At the optB88-vdW//r2SCAN+rVV10 level, the reaction Ru(tmm)(CO)3 → Ru(tmm)(CO)2* + CO (Ru(tmm)(CO)3 = tricarbonyl(trimethylenemethane)ruthenium) at a full inhibitor layer of butanethiol (bound by BuSH → C4H9S* + H*; 0.8 per nm²) on bare amorphous HfO$_{2}$ substrate (1.19 nm² cell) (remark: not checked against measurements; one patch of a glass that a learned potential made) shows a final-state energy with products adsorbed, relative to reactants at infinite separation of 0.09 eV and a reaction energy between isolated reactants and isolated products of 0.55 eV.